First-principles data

According to r2SCAN, BaBiS3 (space group Imma) has a formation energy of -1.06 eV/atom.